DFT results

As3PO4F4 (P1) by rVV10 => mean separation ⟨d⟩ between phosphorus and its 3 closest neighbors 1.656 angstrom
B3As2Sb (P3m1, trigonal), -1.5% biaxial strain parallel to (10-10) by DFT (PBEsol) => strain energy Es 7.065 meV/atom, mean in-plane stress (negative in compression) -4.993 GPa
NaScSeTe (R3m, rhombohedral) by hybrid DFT (HSE06) => computed min. direct gap 2.303 eV, orientationally averaged effective hole mass (harmonic average) 0.341 m_0
NiPtGe (F-43m), on the lattice of PdPtGe by MS1 => N(E) within ~0.2 eV of EF 0.405 states/eV per atom, average Fermi velocity 6.675 10⁵ m/s, spin polarization P close to the Fermi level 23.94 %, highest spin magnetic moment among all atomic sites 0.502 Bohr magnetons
Ta2WTi3 (Amm2, orthorhombic) by DFT (r2SCAN) => volume per atom 17 A^3/atom
Mg2CdHgTe4 (P3m1, trigonal), +2% biaxial strain parallel to (0001) by DFT (PBEsol) => computed min. direct gap 0.500 eV
Ru3PdAl4 (Pmmm) by hybrid DFT (HSE06) (remark: doubtful: it includes the strain energy of another functional's geometry) => ΔEf -1.0 eV/atom
PbCd2Te3 (Pmn2_1, orthorhombic) by DFT (PBEsol) => conduction-band effective mass 0.37 m_0
CuCd2GaTe4 (I-4, tetragonal) by DFT (LDA) => Debye temperature ΘD from the average sound velocity 198.8 K
MgY2Al7 (P-4m2, tetragonal) by PET-OMat-S (machine-learned potential) => c44 17.14 GPa, Voigt-Reuss-Hill Poisson ratio ν_VRH 0.350, aggregate compressional wave velocity VP 5.389 km s⁻¹, polycrystalline shear wave velocity 2.588 km s⁻¹, Debye temperature ΘD from the average sound velocity 316.2 K
Mg2ZnC3N6 (C2/m), at 16 GPa by DFT (r2SCAN) => static εr 8
Sr2LaNbO6 (C2/m, monoclinic) by hybrid DFT (HSE06) => computed min. direct gap 4.951 eV
lanthanum niobate (I4_1/a, tetragonal), uniaxial strain ε = -3% along [001] by DFT (r2SCAN) => static εr 17 [lab value: unstrained LaNbO4 (C2/c): static permittivity 19.3 (ceramic, at microwave frequency)]
Sr2La2Ag2Se5S (C2/m, monoclinic) by PET-OMAD-S (machine-learned potential) => Hill shear modulus 17.35 GPa, VRH Young's modulus 45.32 GPa, highest Gamma-point phonon wavenumber of the calculated cell 236.4 cm-1, ΔE_mix vs. C2/m SrLaAgSe3 and C2/m SrLaAgS3 6.886 meV/atom, Voigt-Reuss-Hill Poisson ratio ν_VRH 0.306, aggregate compressional wave velocity VP 3.309 km s⁻¹
NaAl2S3I (Cm, monoclinic), -0.75% biaxial strain parallel to (001) by r2SCAN+rVV10 => volume per atom 26 A^3/atom
In3Al2GaSb6 (C2/m, monoclinic) by DFT (PBEsol) => N(E) within ~0.4 eV of EF 0.526 states/eV per atom, Hill shear modulus 20.76 GPa, VRH Young's modulus 55.87 GPa, Voigt-Reuss-Hill Poisson ratio ν_VRH 0.345, aggregate compressional wave velocity VP 3.658 km s⁻¹, polycrystalline shear wave velocity 1.778 km s⁻¹